DFT results

V₆ZrHfGe₄ [No. 38], (001)-plane biaxial strain: -2.4% by r2SCAN meta-GGA → strain energy per atom 18.06 meV atom⁻¹, average in-plane normal stress (+ tensile, − compressive) -7.788 GPa
In₃ScS₆ [No. 148], (101̄0)-plane biaxial strain: +1% by r2SCAN meta-GGA → volume 22 Å³ per atom